Crystal, Case, Method, Remark, "Distance from the F atom to its nearest neighbour, Ti (charge +2) [Å]"
tetragonal perovskite barium titanate, fluorine interstitial defect (F_{i}), DD-RSH-CAM, the perfect host is probably unstable at 0 K; the guest may have taken a host atom's site, 2.10